Simulation summary

When Cd3Hg2ZnS6 in #156 is calculated with HSE, the calculated energy gap is 1.29 eV. We ran DFT-LDA on Rb2PbF2I4 in #139 (on the lattice of Cs2PbF2I4) and found that its calculated minimum direct band gap is 0.362 eV. When Sc3P2Bi in P63/mmc (-4.5% uniaxial strain along [0001]) is calculated with r²SCAN, the unit-cell parameter a is 3.892 angstrom, the c is 19.18 angstrom, the mass per unit volume is 5.357 g/cm^3, the mean nearest-neighbour (NN) spacing is 2.693 angstrom, the min. Sc–1NN distance is 2.620 angstrom and the first-shell Sc bond distance (max.) is 2.690 angstrom. When Mn2FePd6 in #69 (+1.5% shear strain between [100] and [010]) is calculated with WC (remark: not the ground state), the N(E) within ~0.2 eV of EF is 0.845 states/eV per atom, the spin polarisation near the Fermi level is -28.08 % and the largest atomic spin magnetic moment is 3.631 μB.